Task: estimate the rev-vdW-DF2 result for Hf(C₅H₅)(N(CH₃)₂)3 adsorbed on the HfN(100) slab with both Hf and N in its terminating layer (remark: some starts fell apart, so it may be short-lived).
Answer: closest Hf(ads)–N(surf) contact 2.40 Å, shortest bond between an Hf atom of the adsorbate and an Hf atom of the surface 3.27 Å, closest N(ads)–Hf(surf) contact 2.29 Å, d_max(Hf-N) within the adsorbate 2.41 Å, d_max(C-N) within the adsorbate 1.48 Å and d_max(Hf-C) within the adsorbate 2.63 Å